DFT results

With r²SCAN+rVV10, we obtain for cobalt rhodium zirconium telluride (CoRhZrTe₆) (space group P3m1) a D<sub>calc</sub> of 7.36 g/cm³, a formation energy ΔE<sub>cp</sub> relative to the most competing phases of 45 meV per atom, an E<sub>coh</sub> of 4.07 eV per atom and a DOS(E<sub>F</sub>) of 0.49 per eV per atom.

Calculations on TiGa<sub>2</sub>O<sub>4</sub>Se (space group Pbcm) with r²SCAN+U+rVV10 yield a volume of 14 Å^3/atom.

Calculations on CuRu<sub>2</sub>Si (space group Fm-3m) with r2SCAN yield a volume of 12 Å^3/atom.

With r2SCAN, we obtain for OI-TiO<sub>2</sub> (space group Pbca) a modulus of rigidity (G) of 120 GPa and a Young's modulus (Y) of 310 GPa. In experiments on TiO2 (P42/mnm), the Young's modulus is 273 GPa (density 4200 kg/m3, read from graph). In experiments on TiO2 (rutile, P42/mnm), the shear modulus is 112.04 GPa (single crystal, 298 K, Hill average from single-crystal constants, ultrasonic pulse).

With r²SCAN+U, we obtain for Ga3VO6 (space group C2/c) a D<sub>calc</sub> of 5.56 g/cm³ and a formation energy ΔE<sub>cp</sub> relative to the most competing phases of 1 meV per atom.

With r²SCAN+rVV10, we obtain for La2Ni2Se5 (space group P21/m) an enthalpy of formation of -1.4 eV per atom.

Calculations on rock-salt NaF with r²SCAN0 yield a calculated bandgap of 10.0 eV. Experiment gives it a band gap of 11.0 eV.

With r²SCAN+DMFT at 600 K with a fixed double counting, paramagnetic, we obtain for MnZrSi (space group Pnma) (double counting: fixed, bands: r2scan, kelvin: 600) a band gap of the paramagnetic state from DMFT of 0.0 eV, a largest long-lived local moment along one axis in paramagnetic DMFT of 1.87 μ_B and a max. local √⟨m_z²⟩ (DMFT) of 2.62 μ_B.

Calculations on AlPdAg<sub>2</sub> (space group I4/mmm) with r2SCAN yield a magnetic moment per atom of 0.0 μB/atom.

With r2SCAN, we obtain for the (310) surface of MgZn3O4 (space group Pm-3m) a surface energy γ of 1.2 J/m2.

With r2SCAN, we obtain for SeBr<sub>2</sub> (space group P4<sub>2</sub>/mnm) a D<sub>calc</sub> of 3.47 g/cm³, a formation energy ΔE<sub>cp</sub> relative to the most competing phases of 137 meV per atom and an E<sub>coh</sub> of 1.73 eV per atom.

Calculations on TiW3 (space group Immm) with r2SCAN yield a volume of 16 Å^3/atom.